{"formula": "Ni2Na4K2O5", "sg": "P42/mnm, #136", "xc": "r2SCAN", "magnetization M [μB per atom]": 0.00}
{"formula": "Ga16Co3Y4", "sg": "P4/mmm, #123", "xc": "PBE", "magnetization M [μB per atom]": 0.00}